Calculated properties

Calculations on a C atom (bonded to H, 2 C and Hf; one of 5 alike) of intact adsorbed HfCp2Me2 on Ru(0001) (clean surface) (coverage 0.99 per nm²) with PBEsol ΔSCF on r²SCAN+rVV10 geometries (remark: its lab check passed, but had no case like this; at best metastable, as a reacted form is lower; a charge-transfer final state, so the main line may lie higher) yield a C 1s core-level binding energy relative to EF (calibrated against one experimental peak) of 285.21 eV.